- Al1 Au1 (P21/m), rearranged defect that replaces one Au with C, cell with β = 92°: DFT (PBEsol) (remark: not checked against measurements; a lower pair with a displaced host atom isn't counted) ΔEf relative to the most stable C site (Au-rich limit set by E_f = 0 for a native defect) 0.30 eV, ΔEf relative to the most stable C site (Al-rich limit set by E_f = 0 for a native defect) 0.20 eV, ΔEf relative to the most stable C site (midpoint chemical potentials) 0.20 eV
- Nb1 Si2 (P6222), C_Si: r2SCAN meta-GGA (remark: not checked against measurements; only metastable, as the same atoms are lower as a pair) ΔEf relative to the most stable C site (Nb-rich limit set by E_f = 0 for a native defect) 0.16 eV, ΔEf relative to the most stable C site (Si-rich limit set by E_f = 0 for a native defect) 2.67 eV